DFT results

| Crystal | Symmetry | System | Theory | Remark | Result | lab value |
|---|---|---|---|---|---|---|
| Sr4Ca9Cd4O17 | P4/mmm | - | r2SCAN | - | cell volume per atom 15.2 Å³ per atom | - |
| Pd7Al12 | Cm | interstitial He | r2SCAN | in a cell of 19 atoms | binding energy of a single interstitial He atom -1.27 eV; partial atomic volume of a single added He atom 4.9 Å³ | - |
| Th3C4Sb | I-42m | (110) surface | r2SCAN+rVV10 | - | surface energy 0.81 J m⁻² | - |
| beta-Li3PO4 | Pmn21 | - | r2SCAN | - | ρ 2.51 g/cc; energy relative to competing phases -151 meV atom⁻¹; cohesive energy 5.02 eV per atom | density 2.46 g/cm³ (lithiophosphate, measured specific gravity) |
| IrPd2BiSbTe | Pnma | (010) surface | PBEsol | - | surface energy 0.87 J m⁻² | - |
| Ti2O3 | Immm | (130) surface, on: cation | r2SCAN+U | with the H2O split | E_ads (H2O, metal/metalloid ion site) -0.95 eV; relative energy of adsorption ΔEad(H2O) − ΔEad(NH3) at a surface metal or metalloid ion 0.09 eV | - |
| WRe3Fe4P4 | Pmc21 | - | r2SCAN | - | K0 313 GPa | - |
| Sc3ZrGaSi2Te | Cmcm | - | r2SCAN | - | K0 62 GPa | - |
| Ba2V2O7 | C2/m | (110) slab | r2SCAN | - | surface energy 0.53 J m⁻² | - |
| Cs2ZnGeTe4 | I-42m | - | r2SCAN+rVV10 | - | net magnetization 0.00 μ_B/atom | - |
| Co2GaGe | P21 | (100) slab | RPBE | - | RPBE ΔE_ads(*H) -0.04 eV | - |
| corundum-type Mg4Ta2O9 | - | - | r2SCAN | - | ρ 6.22 g/cc; energy relative to competing phases -24 meV atom⁻¹; cohesive energy 6.31 eV per atom | - |